Crystal	Space group	Case	Theory	N(E) within ~0.4 eV of E_F [states/eV per atom]
B11 AuTi	P4/nmm, No. 129	-	hybrid DFT (HSE06)	0.393
Pt4S2Se3Te3	Pm, No. 6	neutral Pt vacancy (VPt) (site 2 of 4), calculated in a cell of 24 atoms	DFT (PBEsol)	0.355
Pt3ZrSe5Te3	P3m1, No. 156	I on the Se site (ISe) (site 5 of 5), sublattice concentration 1/15	DFT (r2SCAN)	0.348
ordered NbW0.5Mo0.5	P4/mmm, No. 123	neutral antisite W on the Mo sublattice (WMo), calculated in a cell of 32 atoms	DFT (PBEsol)	0.644